{"compound": "Cl at O's lattice site in an m-HfO₂(010) stack between TiN(001) electrodes, excess O 7.5 nm⁻²", "system": "9.6 Å from the electrode's outer plane at interface 1, in the monoclinic HfO2, at a site bonded to 3 Hf, 9.4×10¹³ per cm²", "method": "LAK", "remark": "one site in one model", "charge state at the electrode Fermi level [e]": 1, "electrons donated by the defect to the electrode (Bader)": 0.36, "Q_Bader(Cl) [e]": -0.71}
{"compound": "substitutional H at the O site in an amorphous SiO₂ stack between Mo(110) electrodes with 1.8 extra O/nm²", "system": "9.2 Å from the electrode's outer plane at interface 1, in the amorphous SiO2, at a site bonded to 2 Si, 8.9×10¹³ per cm²", "method": "LAK", "remark": "one site in one model", "charge state at the electrode Fermi level [e]": 0.00, "electrons donated by the defect to the electrode (Bader)": -0.03, "Q_Bader(H) [e]": -0.72}